First-principles data

HSE06 on r²SCAN geometries gives an O atom (bonded to 2 In and 1 Ga; 3.93 Å from the defect) at interstitial H (charge +1; as a hydroxyl; nearest metals In at 2.6 Å, In at 2.7 Å, In at 2.7 Å, Zn at 2.7 Å and Zn at 3.6 Å) in a-InGaZnO₄ at a low density of 5.24 g/cm³ (remark: such values missed their lab check; a learned potential made the glass) a quadrupole coupling C_Q of ¹⁷O of 4.59 MHz.